Simulation summary

* Ag₂CrGaF₈(010) slab (space group Cmmm), thickness t = 3.8 Å: r2SCAN γ_surf 0.15 J/m^2
* K₂Li₂SnTe₄(110) slab (space group Fmm2), thickness t = 4.3 Å: HSE06 (remark: doubtful: it includes the strain energy of another functional's geometry) γ_surf 0.20 J/m^2
* Pb2SnS3 (space group Pmmn), (010) surface, 12.4 Å film: PBEsol γ_surf 0.28 J/m^2
* CoSn₄(001) slab (space group I4₁/acd), thickness t = 17.3 Å: r2SCAN γ_surf 0.59 J/m^2
* Re₃Ru(100) slab (space group Imm2), thickness t = 4.1 Å: r2SCAN γ_surf 3.49 J/m^2
* Sc2Cu2Zn3 (space group C2/m), (100) surface, 8.3 Å film: PET-OMat-S (machine-learned potential) γ_surf 1.25 J/m^2
* VWTaC₃(112̄0) slab (space group P3m1), thickness t = 7.6 Å: PET-OMAD-S (machine-learned potential) γ_surf 2.98 J/m^2
* GaAs (gallium monoarsenide) (space group P4₂/mnm), (100) surface plane, thickness t = 13.8 Å: Tersoff (force field) γ_surf 0.65 J/m^2; vs experiment: GaAs (zinc-blende, F-43m): surface energy 0.86 J/m² ((110) face)
* LuPb₂(100) slab (space group I4/mmm), thickness t = 5.8 Å: r2SCAN γ_surf 0.75 J/m^2
* NaCdPS₄(100) slab (space group I4̄), thickness t = 9.6 Å: PBEsol γ_surf 0.21 J/m^2
* TiTaSb(001) slab (space group I4/mmm), thickness t = 14.3 Å: BEEF-vdW (remark: doubtful: it includes the strain energy of another functional's geometry) γ_surf 0.81 J/m^2
* Zr₃RhGa₅(101̄0) slab (space group P6̄2m), thickness t = 22.9 Å: PET-OMat-S (machine-learned potential) γ_surf 1.38 J/m^2
* Ca₂ScO₃(001) slab (space group Immm), thickness t = 19.7 Å: HSE03 (remark: doubtful: it includes the strain energy of another functional's geometry) γ_surf 0.53 J/m^2
* In₂AlNP₂(010) slab (space group Imm2), thickness t = 7.9 Å: r2SCAN γ_surf 0.87 J/m^2
* Mg₅VRh₆(010) slab (space group Cmmm), thickness t = 19.4 Å: PBEsol γ_surf 1.53 J/m^2
* V3Mo2Ru (space group P4/mmm), (101) surface, 11.4 Å film: r2SCAN γ_surf 3.19 J/m^2